Task: estimate the r2SCAN meta-GGA result for an H atom (neighbours Ga at 1.56 Å (which has 3 O); nearest O at 2.41 and 2.62 Å) at an O vacancy holding one H (charge 0; as H on metal; the missing O was bonded to 3 Ga; nearest metals Ga at 1.8 Å, Ga at 2.3 Å, Ga at 2.8 Å, Ga at 3.1 Å and Ga at 3.6 Å) in amorphous Ga2O3 (remark: not checked against measurements; a learned potential made the glass; this form is never the stable one in HSE06).
Answer: ¹H isotropic hyperfine coupling constant 4.7 MHz, weakest principal hyperfine coupling to the hydrogen-1 nucleus 3.7 MHz, ¹H hyperfine interaction along the principal axis of second-strongest coupling 3.8 MHz and largest-magnitude eigenvalue of the ¹H hyperfine matrix 6.5 MHz

Task: estimate the r2SCAN+rVV10//rev-vdW-DF2 result for the dissociation of AlI₃* into AlI₂* and I* on the Al-terminated Al₃Ta(110) surface precovered with 17.2 Al atoms/nm² (slab area 1.4 × 10⁻¹⁴ cm² per cell) (remark: the same calculation in rev-vdW-DF2 missed its lab check on clean surfaces' barriers).
Answer: activation energy from the adsorbed reactant 0.01 eV, energy of the activated complex relative to the reactant in the gas phase -1.41 eV and coverage-induced shift of the transition-state energy from its clean-surface value, both relative to the gas phase 0.98 eV

Task: estimate the HISS + one-dimensional multiphonon theory with HSE06 coupling result for antimony substituting for indium in cubic InP (F4̄3m) (total magnetic moment 0 μB for q = +2 and 1 μB for q = +1) (remark: from an extrapolated curve; such values missed their lab check badly, and real capture can be far faster).
Answer: σn (direct multiphonon, 300 K, q = +2) 7.1e-14 cm²

Task: estimate the optB88-vdW//rev-vdW-DF2 result for adsorbed OH on the rhodium (211) surface already bearing 1.7 methylcyclopentadienyl groups per square nanometer (slab area 1.78 × 10⁻¹⁴ cm² per cell) (remark: the same calculation in rev-vdW-DF2 missed its lab check on clean surfaces; the layer has a lower arrangement that the search missed).
Answer: ΔEf [H₂O(g)/H₂(g) reference] -0.67 eV

Q: What does RPBE on rescaled r2SCAN geometries give for a free-standing 0.75 nm diameter [100] nanowire of Os2Al3 (I4/mmm) (10 atoms per repeat, as Al6Os4) (remark: functionals differ widely on its moments)?
A: The maximum magnetic moment per atomic site is 0.17 μ_B, the minimum atomic magnetic moment m_min (negative when opposite to the largest moment) is -0.12 μ_B and the signed sum of atomic magnetic moments in the 10-atom cell is 0.07 μ_B.

Q: What does r2SCAN meta-GGA give for boron substituting for aluminum in luzonite Ga₀.₇₅Al₀.₂₅As (atomically ordered alloy)?
A: The QTAIM charge of the B atom with the defect in the 0 charge state is 0.24 e.

Task: estimate the r2SCAN molecular dynamics result for the recoil ejection of Mg from the surface of clean MgO(100) surface (kick 50° from the outward normal at a random open azimuth to the Mg atom with 5 Mg-O bonds to the surface, 0.04 Å below the highest atom, 1.41 nm² cell at 0 K, single trajectory after a 18.21 eV recoil).
Answer: potential energy gained by the system at time 6.9 fs 2.73 eV, potential energy gained by the system at time 13.82 fs 5.31 eV, potential energy gained by the system at time 20.59 fs 6.77 eV, potential energy gained by the system at time 28.21 fs 8.64 eV, potential energy gained by the system at time 36.98 fs 10.58 eV and potential energy gained by the system at time 47.12 fs 11.98 eV

Q: What does r2SCAN+rVV10 give for an N atom (bonded to 2 C and Sn; N-C 1.37 to 1.46 Å, N-Sn 2.10 Å) of intact adsorbed Sn(NMe2)4 on bare β-Si3N4(0001) (coverage 0.67 per nm²) (remark: the surface is metastable, as it has a lower form)?
A: The Δz above the uppermost heavy atom of the adsorbate-free surface is 2.5 Å.

Task: estimate the r2SCAN meta-GGA result for a Ga atom (bonded to 5 O; to 4 O without the defect; 3.85 Å from the defect) at an O vacancy holding two H (charge 0; as two H on metals; the missing O was bonded to 2 Ga; nearest metals Ga at 1.7 Å, Ga at 1.9 Å, Ga at 2.6 Å, In at 3.4 Å and In at 3.5 Å) in amorphous In-Ga oxide (In:Ga = 1:2) (remark: not checked against measurements; a learned potential made the glass; includes a lasting rearrangement of the glass; with the core hole its sign may differ).
Answer: initial-state gallium 1s core-electron binding energy minus its mean value in the film without defects -0.53 eV and initial-state contribution to the Ga 1s binding energy shift, referenced to the same atom with no defect present -0.34 eV

Task: estimate the r2SCAN molecular dynamics result for one impact of a neutral 25 eV Ar atom on p(2×2)-reconstructed Si(100) (initially bare, buckled dimers) after an uptake of 8.5 F atoms nm⁻² (normal incidence, aimed 0.1 Å from the highest Si atom, on a line passing 0.78 Å from an F 1.4 Å above the top and 0.10 Å from an Si at the top, slab at 0 K, depths below the host's highest atom, negative above it) (remark: one trajectory, not a mean).
Answer: depth z of the projectile 93.5 fs into the simulation -1.29 Å, depth z of the projectile 178.2 fs into the simulation -1.50 Å, depth z of the projectile 262.2 fs into the simulation -2.01 Å, depth z of the projectile 387.8 fs into the simulation -3.14 Å and depth z of the projectile 471.2 fs into the simulation -4.07 Å

Q: What does r2SCAN on HSE06 geometries give for Be on Si's site in 3C-SiC (F-43m) (3C polytype, charge 0, spin 1, about C2v symmetry, nucleus: C with 1 Be at 1.79 Å and 3 Si at 1.86 to 1.87 Å, 3.16 Å from the atom with the most spin, mean of 2 alike) (remark: in a test radical the isotropic part was over 25% off the all-electron value)?
A: The isotropic ¹³C hyperfine coupling constant is 14.1 MHz and the dipolar part of the ¹³C hyperfine interaction, (A∥ − A_iso)/2 is 4.92 MHz.

Q: What does r2SCAN meta-GGA give for an O atom (bonded to 1 Ga and 2 Zn at 1.84 to 2.03 Å) in amorphous GaZnO_x (Ga/Zn = 1/2) (undefected host, quenched structure no. 6) (remark: such values missed their lab check; a learned potential made the glass)?
A: The NQCC C_Q for ¹⁷O is 3.97 MHz and the quadrupole asymmetry parameter η is 0.70.

Task: estimate the r2SCAN meta-GGA result for a barium–tantalum defect pair (Ba_Hf–Ta_Hf) in baddeleyite-type HfO₂ (most stable geometry for each charge state) (remark: not checked against measurements).
Answer: lowest principal value of the defect elastic dipole, q = -1, Fermi energy at the valence-band maximum (expansion positive) 13.2 eV, middle of the three eigenvalues of the elastic dipole P, charge state q = -1, Fermi level pinned at the VBM, P > 0 for expansion 23.0 eV and maximum eigenvalue of the elastic dipole tensor Pij for q = -1 and EF = E_VBM (positive = expansive) 32.6 eV

Q: What does r2SCAN+rVV10 give for the reaction O-Zr(NMe2)3* + H2S → O-Zr(NMe2)2(SH)* + HNMe2 (co-reactant's ligand exchange; following O-H* + Zr(NMe2)4 → O-Zr(NMe2)3* + HNMe2; the grafted Zr is bonded to one O and one OH of the surface) on (101) surface of α-cristobalite SiO₂ with 4.9 Q³ silanols per nm² (simulation box cross-sectional area: 1.63 nm2) (remark: the starting surface has a lower form)?
A: The saddle-point distance R(H···N) of the bond formed in the reaction is 1.51 Å, the saddle-point distance R(Zr···S) of the bond formed in the reaction is 3.28 Å, the TS bond length of the scissile S-H bond is 1.52 Å, the TS bond length of the scissile Zr-N bond is 2.13 Å and the saddle-point imaginary-mode frequency (lower bound) is 404 cm^-1.

Q: What does r2SCAN meta-GGA give for a Ga atom (bonded to 6 O; 3.44 Å from the defect) at an O vacancy holding two H (charge 0; as two H on metals; the missing O was bonded to 2 Ga and 1 Zn; nearest metals Zn at 1.7 Å, Ga at 1.9 Å, Ga at 2.1 Å, Ga at 3.1 Å and Zn at 3.3 Å) in a-InGaZnO (In:Ga:Zn = 1:2:1) (remark: not checked against measurements; a learned potential made the glass; with the core hole its sign may differ)?
A: The initial-state gallium 1s core-electron binding energy minus its mean value in the film without defects is -0.08 eV and the initial-state contribution to the Ga 1s binding energy shift, referenced to the same atom with no defect present is 0.11 eV.

Q: What does harmonic transition-state theory on optB88-vdW//rev-vdW-DF2 give for the dissociation of Ni(CH₂CHCH₂)₂* into Ni(CH₂CHCH₂)(CH₂CHCH)* and H* on the Si-terminated NiSi₂(111) surface precovered with 15.6 Si atoms/nm² (slab area 1.15 × 10⁻¹⁴ cm² per cell) (remark: the same calculation in rev-vdW-DF2 missed its lab check on clean surfaces' barriers; the surface itself rearranges; the layer rearranges into a higher form than its reference, and a lower one may exist; may be too fast, as any rise to the separated fragments isn't counted)?
A: The decadic logarithm of the forward rate coefficient in s⁻¹ at 200 °C is 5.6, the decadic logarithm of the forward rate coefficient in s⁻¹ at 300 °C is 6.9, the decadic logarithm of the forward rate coefficient in s⁻¹ at 400 °C is 7.8 and the log10 γ at 300 °C, γ = reaction probability per gas-surface collision is 0.0.